{"formula": "tetragonal HfSnO4", "sg": "I4_1/a, No. 88", "xc": "LAK", "calculated band gap Eg [eV]": 4.1}
{"formula": "tetragonal HfO2", "sg": "P4_2/nmc, No. 137", "case": "under biaxial strain of -2% in the (001) plane", "xc": "PW91", "calculated band gap Eg [eV]": 4.8, "experimental value": "unstrained HfO2 (monoclinic, P21/c): band gap 5.7 eV"}
{"formula": "tetragonal HfGe3O8", "sg": "P-42m, No. 111", "case": "at the lattice parameters of HfSn3O8", "xc": "r2SCAN", "calculated band gap Eg [eV]": 0.5}
{"formula": "W3TlO9", "sg": "P6mm", "case": "-3.6% biaxial strain in the (10-10) plane, other dimensions held", "xc": "PBE", "calculated band gap Eg [eV]": 0.0}
{"formula": "antiperovskite Sc3BPb", "case": "[110], [001] shear strain component = +3%", "xc": "PW91", "calculated band gap Eg [eV]": 0.0}
{"formula": "monoclinic Ga2AlAs2Sb", "sg": "Cm, No. 8", "xc": "HSE06", "calculated band gap Eg [eV]": 1.2}
{"formula": "tetragonal Ge2SiN4", "sg": "I-42d, No. 122", "case": "-3% uniaxial deformation along [100]", "xc": "HSE06@PBE", "calculated band gap Eg [eV]": 3.9}
{"formula": "orthorhombic In2O3", "sg": "Fdd2, No. 43", "xc": "HSEsol", "calculated band gap Eg [eV]": 1.9, "experimental value": "In2O3 (Ia-3): band gap 2.8 eV (indirect)"}
{"formula": "rhombohedral Zn3InScO6", "sg": "R3m, No. 160", "case": "+3% uniaxial deformation along [11-20]", "xc": "LDA", "calculated band gap Eg [eV]": 1.0}
{"formula": "Sc4GaN5", "sg": "R-3m", "xc": "LAK", "calculated band gap Eg [eV]": 1.0}
{"formula": "rock-salt NaBr", "sg": "Fm-3m", "case": "+2.4% biaxial strain in the (001) plane, other dimensions held", "xc": "PBE", "calculated band gap Eg [eV]": 3.9, "experimental value": "unstrained NaBr (rock-salt, Fm-3m): band gap 7.5 eV (approximate)"}
{"formula": "trigonal ScGeBi3S7", "sg": "P3m1, No. 156", "xc": "HSE06", "calculated band gap Eg [eV]": 1.4}
{"formula": "tetragonal CaFe2P2", "sg": "I4/mmm, No. 139", "xc": "PBE+D2", "calculated band gap Eg [eV]": 0.0}
{"formula": "monoclinic WMoO6", "sg": "P2_1/m, No. 11", "xc": "HSE06", "calculated band gap Eg [eV]": 2.2}
{"formula": "monoclinic BiSbTe3", "sg": "C2/m, No. 12", "xc": "r2SCAN+rVV10", "calculated band gap Eg [eV]": 0.2}
{"formula": "orthorhombic Hf2W", "sg": "Cmmm, No. 65", "case": "uniaxially strained by +2.4% along [010], zero transverse strain", "xc": "PBEsol", "calculated band gap Eg [eV]": 0.0}